DFT results

scalar-relativistic LDA gives the La + Re system (two neutral atoms in free space) (lowest potential curve found, separated-atom asymptote set to zero) (remark: not checked against measurements; lacks spin-orbit coupling, which matters here) an interatomic potential at 1.1 Å of 186.3 eV, an interatomic potential at 1.2 Å of 113.3 eV, an interatomic potential at 1.3 Å of 67.82 eV, an interatomic potential at 1.4 Å of 39.24 eV, an interatomic potential at 1.5 Å of 21.20 eV and an interatomic potential at 1.6 Å of 9.887 eV. scalar-relativistic PBE0 gives an isolated pair of neutral Re and Os atoms (lowest electronic state found, relative to the separate atoms) (remark: not checked against measurements; lacks spin-orbit coupling, which matters here) an interatomic potential at 1.8 Å of -0.755 eV and an interatomic potential at 2 Å of -2.744 eV. scalar-relativistic PBE0 gives the Ta + Hg system (two neutral atoms in free space) (lowest potential curve found, separated-atom asymptote set to zero) (remark: not checked against measurements) an interatomic potential at 0.45 Å of 7696.8 eV, an interatomic potential at 0.5 Å of 5394.9 eV, an interatomic potential at 0.6 Å of 2748.0 eV, an interatomic potential at 0.7 Å of 1515.9 eV, an interatomic potential at 0.8 Å of 874.3 eV and an interatomic potential at 0.9 Å of 521.4 eV. scalar-relativistic PBE0 gives a homonuclear pair of neutral lutetium atoms in isolation (lowest potential curve found, separated-atom asymptote set to zero) (remark: not checked against measurements) an interatomic potential at 1.5 Å of 26.42 eV, an interatomic potential at 1.6 Å of 17.52 eV, an interatomic potential at 1.8 Å of 7.879 eV, an interatomic potential at 2 Å of 3.395 eV, an interatomic potential at 2.2 Å of 1.171 eV and an interatomic potential at 2.4 Å of -0.101 eV. scalar-relativistic LDA predicts that the Os + Tl system (two neutral atoms in free space) (lowest potential curve found, separated-atom asymptote set to zero) (remark: not checked against measurements) has an interatomic potential at 1 Å of 347.0 eV and an interatomic potential at 1.1 Å of 220.1 eV. scalar-relativistic LDA gives the Re + Tl system (two neutral atoms in free space) (lowest potential curve found, separated-atom asymptote set to zero) (remark: not checked against measurements; lacks spin-orbit coupling, which matters here) an interatomic potential at 1.2 Å of 139.6 eV, an interatomic potential at 1.3 Å of 91.32 eV, an interatomic potential at 1.4 Å of 60.23 eV, an interatomic potential at 1.5 Å of 39.50 eV, an interatomic potential at 1.6 Å of 25.41 eV and an interatomic potential at 1.8 Å of 9.618 eV.